DFT results

Crystal  Space group  System  Functional  Remark  Result
(100)-oriented TaYO4 surface  I-4m2, no. 119  slab thickness = 8.0 Å  GGA-PBE  -  γ_surf 0.61 J m-2
ordered In0.5Ga0.5S  P-3m1, no. 164  isolated sheet, 1-layer  PBE+D3(BJ)  -  energy of cleavage 0.29 J m-2
alpha-LiFeO2-type InLiO2  -  point defect Zn(Li), 1 in every 8 substituted  r²SCAN  -  substitution energy E_sub 2.86 eV
ZnGaInO4  R3m, no. 160  point defect Hg(Ga), 1 in every 4 substituted  PBE+D3(BJ)  doubtful  M_tot per cell 0.005 μ_B; largest atomic spin magnetic moment 0.001 μ_B
(10-10)-oriented CV2 surface  P-3m1, no. 164  slab thickness = 9.9 Å  GGA-PBE  -  electron work function 2.77 eV
TaNb2CN2  P-6m2  neutral Nb vacancy, under +1.5% of biaxial strain in the (0001) plane (on the ordered crystal's own axes), 24-atom cell  GGA-PBEsol  -  average outward displacement of the defect's nearest neighbors 0.126 Å; maximum atomic displacement in the host lattice 0.149 Å
W4Ag2YLaO16  C2, no. 5  -  SevenNet-0 (machine-learned potential)  -  bulk modulus B 75 GPa
WNbS4  Pmma, no. 51  isolated sheet, 1-layer  rev-vdW-DF2  -  average DOS within approximately ±0.2 eV of the Fermi level 0.486 states/eV per atom